r2SCAN with spin–orbit coupling predicts that holes in Mg(ClO3)2·2H2O (space group P21/c) has a S (900 K, doping 1e+18 cm⁻³) of 835 uV/K, a S (900 K, doping 1e+19 cm⁻³) of 637 uV/K, a S (900 K, doping 1e+20 cm⁻³) of 439 uV/K and a S (900 K, doping 1e+21 cm⁻³) of 242 uV/K.